{"formula": "VZn₃", "sg": "No. 225", "xc": "LDA", "density of states within about 0.2 eV of the Fermi level [states/eV per atom]": 0.915, "mean Fermi velocity [10⁵ m/s]": 2.626, "spin polarisation near the Fermi level [%]": 58.21}
{"formula": "ScCdNi₄", "sg": "No. 216", "xc": "GGA-PBEsol", "remark": "without LO-TO splitting", "highest zone-center phonon frequency [cm⁻¹]": 354}
{"formula": "Sr₆SiGeO₂", "sg": "No. 44", "case": "at 2 GPa", "xc": "HSE", "volume [Å³ per atom]": 24.8}
{"formula": "Ta8AlGaGe2", "sg": "P422", "xc": "rSCAN", "density of states within about 0.4 eV of the Fermi level [states/eV per atom]": 0.548}
{"formula": "NiS₂", "sg": "No. 58", "case": "in the unit cell of NiSe₂", "xc": "GGA-PBEsol", "density of states within about 0.2 eV of the Fermi level [states/eV per atom]": 0.840}
{"formula": "Mg2AlSi", "sg": "Amm2", "case": "on the lattice of Mg2GaSi", "xc": "GGA-PBEsol", "density of states within about 0.2 eV of the Fermi level [states/eV per atom]": 0.260, "mean Fermi velocity [10⁵ m/s]": 7.962, "Drude plasma energy (mean over directions) [eV]": 5.128, "resistivity times mean free path, ρλ (mean over directions) [10⁻¹⁶ Ω m²]": 17.16}
{"formula": "Na₂AcYTe₄", "sg": "No. 10", "xc": "rVV10", "remark": "doubtful", "mean electron effective mass [electron masses]": 0.46}
{"formula": "Sr₃Zn₃BiAs₂H₃", "sg": "No. 146", "case": "at 5 GPa", "xc": "r²SCAN", "remark": "without LO-TO splitting", "highest zone-center phonon frequency [cm⁻¹]": 1319}
{"formula": "K₃TeO₃F₃", "sg": "No. 146", "xc": "r²SCAN", "remark": "without LO-TO splitting", "highest zone-center phonon frequency [cm⁻¹]": 784}
{"formula": "Pb2Sn4Se5Te", "sg": "P3m1", "xc": "MACE-MPA-0 (machine-learned potential)", "formation energy [eV per atom]": -0.45}
{"formula": "Ba₂Bi₂O₂TeS₂", "sg": "No. 12", "xc": "HSE12s", "mean electron effective mass [electron masses]": 0.35}
{"formula": "Li₂Al₂Te₃Se", "sg": "No. 5", "xc": "GGA-PBEsol", "bulk modulus [GPa]": 32}